## Na5Al2 (space group R-3m)
DFT (PBEsol) results
elastic stiffness c33: 45.20 GPa
elastic stiffness c44: 3.82 GPa
VRH Poisson's ratio: 0.308
longitudinal sound speed in the polycrystalline material: 4.227 km s⁻¹
S-wave velocity of the polycrystalline material: 2.226 km s⁻¹
Debye temperature from elastic constants: 248.8 K